{"formula": "ordered Hf0.5Zr0.5O2", "sg": "Pc", "case": "N_O, 2Hf+1Zr-coordinated O site (mean 2.11 Å), net spin polarization 0 μB in the +1 charge state and 1 μB in the 0 charge state", "xc": "HSE", "remark": "a lower electronic state was found; one charge is never the lowest (negative U); from an extrapolated curve; such values missed their lab check", "energy released on relaxing charge state 0 from the equilibrium geometry of charge state +1 to its own [eV]": 4.23}
{"formula": "alpha-Al2O3", "sg": "R-3c", "case": "Al_i, spin state with total moment 0 μB for defect charge +3 and 1 μB for defect charge +2", "xc": "HSE", "remark": "one charge is never the lowest (negative U); such values missed their lab check", "energy released on relaxing charge state +3 from the equilibrium geometry of charge state +2 to its own [eV]": 3.10, "Huang–Rhys S of the final charge state +3 after a vertical transition at the geometry of charge state +2": 48, "effective phonon energy ħΩ in charge state +3, along the +3/+2 configuration coordinate [meV]": 61, "effective phonon energy ħΩ in charge state +2, along the +3/+2 configuration coordinate [meV]": 56, "luminescence band width at 0 K for capture of a hole by the defect with charge +2 [eV]": 0.95}
{"formula": "monoclinic HfO2", "case": "V_O-H_i associate, 4-fold Hf-coordinated O site, mean distance 2.20 Å, total magnetic moment 0 μB for q = -1 and 1 μB for q = -2", "xc": "HSE", "remark": "such values missed their lab check", "energy released on relaxing charge state -1 from the equilibrium geometry of charge state -2 to its own [eV]": 0.78, "Huang–Rhys S of the final charge state -1 after a vertical transition at the geometry of charge state -2": 20, "effective phonon energy ħΩ in charge state -1, along the -1/-2 configuration coordinate [meV]": 29, "effective phonon energy ħΩ in charge state -2, along the -1/-2 configuration coordinate [meV]": 28}
{"formula": "diamond cubic Si", "sg": "Fd-3m", "case": "Sb_Si-Si_i associate, net moment 0 μB in the +1 state and 1 μB in the 0 state, metastable atomic configuration in the +1 and 0 states", "xc": "HISS", "remark": "such values missed their lab check", "energy released on relaxing charge state +1 from the equilibrium geometry of charge state 0 to its own [eV]": 0.08, "Huang–Rhys S of the final charge state +1 after a vertical transition at the geometry of charge state 0": 3.5, "effective phonon energy ħΩ in charge state +1, along the +1/0 configuration coordinate [meV]": 22, "energy released on relaxing charge state 0 from the equilibrium geometry of charge state +1 to its own [eV]": 0.07, "Huang–Rhys S of the final charge state 0 after a vertical transition at the geometry of charge state +1": 3.4, "effective phonon energy ħΩ in charge state 0, along the +1/0 configuration coordinate [meV]": 22}